Task: estimate the PBEsol result for a substitutional O impurity at the N site (ON) (site 3 of 6) in Hf2Zr2N3 (Cm, no. 8) (substituted fraction x = 1/18).
Answer: density of states within about 0.4 eV of the Fermi energy 0.436 states/eV per atom

Task: estimate the optB88-vdW result for a neutral native Ga interstitial (Ga(i)) in InGa7P2As6 (Cmm2, no. 35) (32-atom simulation cell).
Answer: theoretical E_gap (HOMO-LUMO) 0.000 eV

Q: What does r2SCAN+rVV10 give for a substitutional Ag impurity at the Te site (AgTe) in alpha-tellurium dioxide (P41212, no. 92) (substituted fraction x = 1/16)?
A: The energy of substitution is 4.52 eV.

Q: What does N12 give for Ni2CuIn2(10-10) surface (P-3m1, no. 164) (d_slab = 3.6 Å)?
A: The E_vac − E_F is 3.72 eV.

Q: What does r2SCAN give for Au substituting for Zn (4-fold site) in Sr2Pt4Zn3Ga (C222) (1 in 9)?
A: The energy of substitution is 0.66 eV.

Task: estimate the r2SCAN0 result for a substitutional Se impurity at the S site (SeS) (site 6 of 6) in HfTiPtS6 (P3m1, no. 156) (substituted fraction x = 1/24).
Answer: theoretical widest band gap in the vicinity of the Fermi level 1.703 eV and theoretical E_gap (HOMO-LUMO) 1.703 eV

Q: What does r2SCAN give for La8As4Sb3P (I4/mmm, no. 139)?
A: The ΔE_mix vs. P4/mmm La2AsSb and P4/mmm La2AsP is 3.442 meV/atom.

Q: What does HSE06 give for LaCo2Ga5(100) surface (Immm, no. 71) (d_slab = 4.0 Å) (remark: doubtful: it includes the strain energy of another functional's geometry)?
A: The surface energy is 1.36 J m-2.

Task: estimate the PBEsol result for Mg2MnNi3 (P63/mmc, no. 194).
Answer: V/N 13.1 Å^3/atom

Q: What does PBEsol give for cassiterite (tin dioxide)?
A: The ω_max(Γ) of the simulation cell is 733.5 1/cm.

Q: What does r2SCAN give for CaLaCuGa(110) surface (F-43m, no. 216) (d_slab = 7.7 Å)?
A: The surface energy is 0.85 J m-2.

Task: estimate the HSE06 result for the (11-20) face of RbBiF6 (rubidium hexafluorobismuthate) (R-3, no. 148) (d_slab = 3.9 Å).
Answer: ionization potential (IP) 11.28 eV

Q: What does HSE06 give for a substitutional Al impurity at the Co site (AlCo) (next to 8 Ga) in Co3ZnGa2 (P4/mmm, no. 123) (substituted fraction x = 1/12)?
A: The density of states within about 0.4 eV of the Fermi energy is 0.241 states/eV per atom, the spin polarisation in the vicinity of the Fermi level is -5.95 %, the M_tot per cell is 12.09 μ_B and the largest local magnetic moment (spin contribution) is 1.389 μ_B.

Task: estimate the r2SCANh+SOC result for MgHgZn2Se2S2 (Cm).
Answer: ΔE_mix vs. Cm MgHgZn2Se4 and Cm MgHgZn2S4 -0.402 meV/atom

Task: estimate the PBEsol result for Sr2PdAu5Ga2 (P4mm).
Answer: ΔE_f -0.55 eV per atom

Task: estimate the MACE-MPA-0 (machine-learned potential) result for a substitutional Au impurity at the Ni site (AuNi) (site 1 of 2) in Ni2CuAl (I-4m2, no. 119) (substituted fraction x = 1/16).
Answer: energy of substitution 0.38 eV

Q: What does optB88-vdW give for Ru5Pt4 (I4/mmm, no. 139)?
A: The density of states within about 0.2 eV of the Fermi energy is 0.921 states/eV per atom.

Task: estimate the HSE06 result for a substitutional Ga impurity at the Ge site (GaGe) in Ti3Ge (Pm-3n, no. 223) (substituted fraction x = 1/8).
Answer: energy of substitution 0.41 eV

Task: estimate the PBEsol result for the (010) surface of SrGaBi (Pnma) (9.7 Å film).
Answer: density of states within about 0.2 eV of the Fermi energy 0.224 states/eV per atom

Task: estimate the HSE06 result for YPt3P (I4mm, no. 107).
Answer: density of states within about 0.2 eV of the Fermi energy 0.270 states/eV per atom

Q: What does HSE06 give for InAl2AsSb2(010) surface (Imm2, no. 44) (d_slab = 6.5 Å)?
A: The theoretical minimum direct band gap is 0.991 eV.

Task: estimate the HSE06 result for a neutral Au vacancy (VAu) (site 2 of 3) in Ba3Au4 (R-3, no. 148) (Au-rich limit, 28-atom supercell) (remark: doubtful: it includes the strain energy of another functional's geometry).
Answer: energy of formation 0.70 eV

Q: What does PET-OMat-S (machine-learned potential) give for a neutral Mn antisite on the P site (MnP) (site 1 of 3) in La2MnIr3P4 (P-4m2, no. 115) (30-site supercell, all Δμ = 0 relative to the elemental phases)?
A: The energy of formation is 1.78 eV.

Task: estimate the WC result for CaZnCdTeO6 (R3, no. 146) (remark: doubtful: it includes the strain energy of another functional's geometry).
Answer: ΔE_mix vs. R3 CaZn2TeO6 and R3 CaCd2TeO6 30.24 meV/atom